Computed values

Compound & Symmetry & System & Theory & Remark & Result \\
\hline
NiPt$_3$Zn$_2$H$_2$ & P-3m1 & - & r2SCAN & - & mean atomic volume 11 Å³ per atom \\
Ta6V3O11 & P-3m1 & - & r²SCAN+U & - & magnetic moment per atom 0.0 Bohr magnetons per atom \\
SrTmInO$_4$ & Pmc2$_1$ & - & HSE06 & 4f levels left out & calculated smallest direct gap 4.60 eV; bandgap calculated with spin–orbit coupling (SOC) 4.50 eV \\
Ba$_2$MgWO$_6$ & Fm-3m & temperature: 300 & Boltzmann equation in PET-MAD, on a structure that the potential relaxed and DFT didn't & - & off-diagonal share of the lattice thermal conductivity at 300 K in an MLIP-based BTE calculation 3.56 %; τ$_{4ph}$⁻¹/τ$_{tot}$⁻¹ for heat-carrying phonons at T = 300 K (machine-learned potential, Boltzmann equation) 4.5 %; Λ$_{50}$ at 300 K (phonon BTE, MLIP) 39.1 nm; a-axis lattice thermal conductivity at 300 K (BTE, machine-learned potential) 8.40 W/(m·K); κ$_L$ along b at 300 K (BTE, MLIP) 8.40 W/(m·K); κ$_L$ along c at 300 K (MLIP-BTE) 8.40 W/(m·K) \\